| Crystal | Space group | Case | Theory | Energy relative to the unstrained cell [meV/atom] | Mean in-plane stress, positive in tension [GPa] |
|---|---|---|---|---|---|
| Mg1 Pb3 Se2 Te2 | R3m | ε_biax = -3% in the (10-10) plane, all other strains zero | PET-OMat-S (machine-learned potential) | 17.66 | -3.375 |